First-principles data

1. freestanding HfO₂ membrane with (011) faces and 8 cation layers, derived from the polar oIII polymorph (Pca2_1), P ∥ c, 3 × (O → 2 F) per face, 37 Å² cell: r2SCAN+rVV10 (remark: not checked against measurements; includes the effect of the field from its faces' net charge) surface excess stress per side of the slab, at right angles to the 5.22 Å cell axis (negative if compressive) -1.54 N/m, magnitude of the excess shear stress per face along the 5.22 Å cell edge 0.08 N/m